First-principles data

We ran DFT-r2SCAN on LaBi2Cu3O3Se3 in Pmmn and found that its total magnetic moment per atom is 0.00 Bohr magnetons per atom.
We ran DFT-r2SCAN on In15Sn16SbO56 in #166 and found that its total magnetic moment per atom is 0.00 Bohr magnetons per atom.
We ran DFT-r2SCAN on Mg18Ni8ZnGaSb8Te12 in #6 and found that its total magnetic moment per atom is 0.00 Bohr magnetons per atom.
When TlSc(AsO4)2 in #119 is calculated with r2SCAN+rVV10, the total magnetic moment per atom is 0.00 Bohr magnetons per atom.
When Tl2MoO4 in C2 is calculated with r2SCAN+rVV10, the total magnetic moment per atom is 0.00 Bohr magnetons per atom.
When Ba4Hf2C2O7 in P4/nmm is calculated with DFT-r2SCAN, the total magnetic moment per atom is 0.00 Bohr magnetons per atom.
When CsBaTa3Ru8In2Sn5 in Pmmm is calculated with r2SCAN+rVV10 (remark: the magnetic order is undecided), the total magnetic moment per atom is 0.03 Bohr magnetons per atom.
When Ti5PtB8 in #47 is calculated with DFT-r2SCAN, the total magnetic moment per atom is 0.00 Bohr magnetons per atom.
When Zr4Be2Ge6TeS in #99 is calculated with DFT-r2SCAN, the total magnetic moment per atom is 0.00 Bohr magnetons per atom.
We ran r2SCAN+rVV10 on Bi2Te in #164 and found that its total magnetic moment per atom is 0.00 Bohr magnetons per atom.
When Y3Pt in #62 is calculated with DFT-r2SCAN, the total magnetic moment per atom is 0.15 Bohr magnetons per atom.
When ThCo in #166 is calculated with r2SCAN+rVV10, the total magnetic moment per atom is 0.00 Bohr magnetons per atom.